Crystal	Symmetry	Method	Result
monoclinic CuCdAlS3	Cm	the study of doping limits (r2SCAN, against HSE06's band edges)	n-type doping limit below the conduction band minimum 0.53 eV; p-type Fermi-level pinning energy above the valence-band maximum -0.06 eV; lower of the n-type and p-type doping limits -0.06 eV
tetragonal AgMg2AlTe4	I-42m	the study of doping limits (r2SCAN, against HSE06's band edges)	n-type doping limit below the conduction band minimum 0.95 eV; p-type Fermi-level pinning energy above the valence-band maximum 0.53 eV
Te4O9	R-3	the study of doping limits (r2SCAN+rVV10, against HSE06's band edges)	n-type doping limit below the conduction band minimum 0.48 eV; p-type Fermi-level pinning energy above the valence-band maximum 1.02 eV
monoclinic C6H4SBr2	P21/c	the study of doping limits (r2SCAN+rVV10, against HSE06's band edges)	n-type doping limit below the conduction band minimum 2.21 eV
trigonal MgZn7O8	P3m1	the study of doping limits (r2SCAN, against HSE06's band edges)	n-type doping limit below the conduction band minimum -1.60 eV; p-type Fermi-level pinning energy above the valence-band maximum 0.18 eV
kesterite Ag2ZnSiSe4	-	the study of doping limits (r2SCAN, against HSE06's band edges)	n-type doping limit below the conduction band minimum 0.73 eV; p-type Fermi-level pinning energy above the valence-band maximum 0.24 eV
orthorhombic Cu2CdSiSe4	Pmn21	the study of doping limits (r2SCAN, against HSE06's band edges)	n-type doping limit below the conduction band minimum 0.69 eV; p-type Fermi-level pinning energy above the valence-band maximum 0.10 eV; max(n-type doping limit below CBM, p-type doping limit above VBM) 0.69 eV
tetragonal CdZnS2	P-4m2	the study of doping limits (r2SCAN, against HSE06's band edges)	n-type doping limit below the conduction band minimum -0.41 eV; p-type Fermi-level pinning energy above the valence-band maximum -0.08 eV